According to r2SCAN+U+rVV10, SnMnF4 (Fdd2, No. 43) has a max. AM spin splitting of 0.23 eV, an average altermagnetic (AM) splitting of opposite-spin bands of 0.044 eV and an energy of the lowest non-altermagnetic order relative to the lowest altermagnetic order of 2.9 meV per magnetic atom.